DFT results

1. TiNbSn<sub>2</sub>As<sub>2</sub> (#99): HSE lowest optical phonon frequency at Γ (imaginary shown as negative) 48.28 cm-1
2. RhNi6Ag (P4/mmm): PET-OMat-S (machine-learned potential) lowest optical phonon frequency at Γ (imaginary shown as negative) 114.8 cm-1